Computed values

When Rb2CaCdAs2 (P-4m2) is calculated with PBEsol+SOC, the average electron effective mass is 0.10 m_0. When V4AgCuC2 (P-6m2) is calculated with WC, the calculated E_g is 0.00 eV. We ran r²SCAN on tetragonal Zr3NbPd2 (P4/mmm) and found that its DOS within ~0.2 eV of E_F is 1.093 states/eV per atom, its free-carrier plasma energy averaged over all directions is 4.681 eV, its intraband plasma frequency ω_p (E ∥ ab) is 4.862 eV, its bare c-axis plasma frequency ω_p,c is 4.296 eV, its ρ_0λ averaged over transport directions is 8.980 10⁻¹⁶ Ω m² and its ρλ figure of merit for basal-plane transport is 8.087 10⁻¹⁶ Ω m². We ran HSE06 on tetragonal Rb2CaMgBi2 (P-4m2) and found that its calculated direct band gap is 1.113 eV and its harmonic mean of the directional hole effective masses is 0.682 m_0. We ran r²SCAN on ZrAlB4 (Pmma) (2 + 2 superlattice) and found that its dimensionless electron–phonon coupling λ_el-ph is 0.337 and its mean free path of electrons at 300 K is 13.97 nm. When LiAl2 (Fm-3m) is calculated with vdW-DF, the wavenumber of the lowest-lying optical phonon at the Brillouin zone centre (negative if imaginary) is 153.3 cm⁻¹. When Cu2Ga2Se3S (C2) is calculated with HISS (remark: without LO-TO splitting), the highest-frequency Γ mode without LO–TO splitting is 353 cm⁻¹. We ran PBEsol on monoclinic Na2Ag3F4Br (Cm) and found that its harmonic mean of the directional hole effective masses is 1.629 m_0 and its frequency of the highest optical mode at Γ in the computed cell is 371.8 cm⁻¹. We ran r²SCAN on Ag2Cu3In (P-62m) and found that its DOS within ~0.2 eV of E_F is 0.289 states/eV per atom, its free-carrier plasma energy averaged over all directions is 7.795 eV, its intraband plasma frequency ω_p (E ∥ ab) is 7.147 eV, its bare c-axis plasma frequency ω_p,c is 8.950 eV, its ρ_0λ averaged over transport directions is 9.550 10⁻¹⁶ Ω m² and its ρλ figure of merit for basal-plane transport is 11.05 10⁻¹⁶ Ω m². When tetragonal YScAuAg (P4mm) is calculated with PET-MAD-S 1.6 (machine-learned potential), the cell volume per atom is 21.6 Å3/atom. We ran PBEsol on Rb2ZnGeTe4 (I-42m) and found that its bulk modulus B is 19 GPa. When trigonal LaScNi2Al2 (P-3m1) is calculated with LDA, the DOS within ~0.2 eV of E_F is 0.777 states/eV per atom. We ran HSE06 on tetragonal Li3UO4 (I4/mmm) and found that its ΔH_f is -2.78 eV atom⁻¹. When tetragonal La2EuCaMg2 (I4/mmm) is calculated with HSE06, the ΔH_f is -0.08 eV atom⁻¹. When cubic Cs2RbAlF6 (Fm-3m) is calculated with LDA (remark: doubtful: it includes the strain energy of another functional's geometry), the ΔH_f is -3.42 eV atom⁻¹. We ran PBEsol on tetragonal TaNbCu3Al3 (P4mm) (remark: without LO-TO splitting) and found that its highest-frequency Γ mode without LO–TO splitting is 347 cm⁻¹.